Simulation summary

Q: What does MS1 give for Rb2K2HClBr2 (space group P2/m) (remark: doubtful: it includes the strain energy of another functional's geometry)?
A: The ΔE_mix vs. P2/m K4HClBr2 and P2/m Rb4HClBr2 is 10.14 meV/atom.

Q: What does DFT-r2SCAN give for ordered Rb0.5K3.5HClBr2 (space group Cm)?
A: The ΔE_mix vs. P2/m K4HClBr2 and P2/m Rb4HClBr2 is 3.379 meV/atom.